First-principles data

## Rb2TaBr4F2 [C2/m]
r2SCAN+rVV10 results
mean Bader effective charge QB of Rb: 0.87 e
mean Bader effective charge QB of Ta: 2.35 e
mean Bader effective charge QB of Br: -0.66 e
mean Bader effective charge QB of F: -0.73 e

## Br6Cs2MgSn [Fm-3m]
r2SCAN+rVV10 results
mean atoms-in-molecules (AIM) basin volume for Cs: 40.2 Å³
mean atoms-in-molecules (AIM) basin volume for Mg: 5.9 Å³
mean atoms-in-molecules (AIM) basin volume for Sn: 21.8 Å³
mean atoms-in-molecules (AIM) basin volume for Br: 39.4 Å³

## Li4P3 [Pnma]
r²SCAN results
plasma frequency: 2.37 eV
rms Fermi velocity ⟨v_F²⟩^(1/2): 6.04 ×10⁵ m/s
figure of merit ρ0λ: 53.1 ×10⁻¹⁶ Ω m²
minimum plasma frequency: 0.65 eV
plasma frequency along the direction where it is highest: 3.98 eV
resistivity × MFP along the best axis: 18.9 ×10⁻¹⁶ Ω m²

## C9H8Br2O3 [P21]
r2SCAN+rVV10 results
bulk modulus B0: 16 GPa

## Ti2In5 [P4/mbm]
r²SCAN results
E_form: -0.25 eV atom⁻¹

## C10H14CuIS2 [C2/m]
r2SCAN+rVV10 results
occupation n_5p per I atom: 5.6
occupied I 5p band center relative to the valence band maximum: -2.06 eV

## TbZn2 [Imma]
r²SCAN results
unscreened free-electron (Drude) plasma energy: 4.18 eV
minimum principal-axis bare plasma energy ħω_p,min: 3.70 eV
position of the lowest plasmon resonance: 13.28 eV
plasmonic figure of merit −ε′/ε″ at 633 nm: 0.47
solar absorptance at zero transmittance: 40 %
luminous transmittance of a 10 nm thick film: 37 %

## Li8Nb7O24Ta [R3]
r²SCAN results
electric field gradient (EFG) Vzz at tantalum nuclei: 6.59 ×10²¹ V/m²
EFG asymmetry (Ta): 0.00
abs(CQ) for Ta: 505 MHz
highest Ta NQR frequency: 108 MHz

## GaSr2Zn [Fm-3m]
r²SCAN results
D(EF): 0.77 per eV per atom

## CuInSe3Ti [P21/m]
r²SCAN results
real part of the dielectric constant at a wavelength of 633 nm: 11
ε″(633 nm): 14

## Ag3F7Zr [Cm]
r²SCAN results
energy spacing of the two uppermost valence bands: 0.01 eV

## Cu2InCrO4 [P-3m1]
r2SCAN+U results
modulus of rigidity: 50.0 GPa
E: 135 GPa
Poisson's ratio: 0.35
theoretical density: 6.04 g/cm^3
bulk modulus under hydrostatic loading: 146 GPa
universal elastic anisotropy index: 2.5

## BGaLaNi3 [P6/mmm]
r²SCAN results
volume per atom: 13.7 Å^3/atom

## C7H8MnN4O3 [P-1]
r2SCAN+rVV10 results
E_form: -0.37 eV atom⁻¹

## Ge2PtSe2Te2 [C2/m]
r2SCAN+rVV10 results
C11: 126 GPa
C12: 29.4 GPa
C13: 17.5 GPa
C22: 111 GPa
C23: 23.7 GPa
C33: 28.7 GPa

## CuFe5(PO4)6 [R3]
r2SCAN+U results
computed aV (lowest direct gap): -2.74 eV
d(log moment)/d(log volume): 0.02
bulk modulus under hydrostatic loading: 151 GPa

## Br6Na2RbSc [R3]
r2SCAN+rVV10 results
mean Bader effective charge QB of Rb: 0.85 e
mean Bader effective charge QB of Na: 0.88 e
mean Bader effective charge QB of Sc: 1.95 e
mean Bader effective charge QB of Br: -0.76 e

## Sc2Rh5ZnB2 [P4/mbm]
r²SCAN results
small-sphere absorption in water over the 400–700 nm range: 14 μm²/μm³
small-sphere absorption in water over the 700–1350 nm range: 5.3 μm²/μm³

## Cs4CaPb3F12 [Im-3m]
r²SCAN results
volume per atom: 21.5 Å^3/atom

## Cu3RuY4 [P4/mmm]
r²SCAN results
remark: metallic, and in good metals electrons carry most of the heat
electronic thermal conductivity from the Wiedemann–Franz law at 300 K: 32 W m⁻¹ K⁻¹
B/G: 2.12
longitudinal wave speed cL: 4.53 km/s
vt: 2.44 km/s
Debye-averaged speed of sound: 2.72 km/s
θD: 296 K
κL,min: 0.70 W m⁻¹ K⁻¹

## LuRbS3Zn [Cmcm]
r2SCAN+rVV10 results
CBM effective mass: 0.59 m0

## FeTi5N6 [C2/m]
r²SCAN results
Fe magnetic moment: 3.31 Bohr magnetons

## Fe(SCN)2 [C2/m]
r2SCAN+rVV10 results
shortest C–N distance: 1.17 Å
shortest C–S distance: 1.64 Å
shortest Fe–N distance: 1.99 Å

## Au2BiMg [P4/mmm]
r²SCAN results
small-sphere absorption in water over the 400–700 nm range: 11 μm²/μm³
small-sphere absorption in water over the 700–1350 nm range: 4.0 μm²/μm³